Computed values

The initial uptake of tricarbonyl(trimethylenemethane)ruthenium after the inhibitor aniline (100 Pa; a layer with a one-molecule gap in each cell wherever it stays) on bare ruthenium (0001) substrate compared with a beta-Si3N4 (0001) substrate exposing 6.0 OH and 6.0 NH sites per nm² (precursor pressure of 10 Pa) was studied in transition-state theory on r2SCAN+rVV10 (no better than guessing on published processes) (remark: this method missed its lab check on sticking probabilities; first steps on ideal surfaces, not a film's selectivity; the limits are for a further step that takes 1 s or no time; the slab has a lower form; this approach missed its lab check on selectivity; uptake on Ru(0001) may be too high; uptake on hydroxylated Si3N4 may be too low), where its lower limit of lg of the ratio of uptake rates, Ru(0001) over hydroxylated Si3N4, at 350 °C equals 11.5 and its upper limit of lg of the ratio of uptake rates, Ru(0001) over hydroxylated Si3N4, at 350 °C equals 13.9.